Compound & Space group & Case & Theory & Remark & Highest zone-center phonon frequency [cm⁻¹] \\
\hline
Cs2GeCl2I2 & I4/mmm, No. 139 & at the lattice parameters of Cs2SnCl2I2 & PBEsol & without LO-TO splitting & 137 \\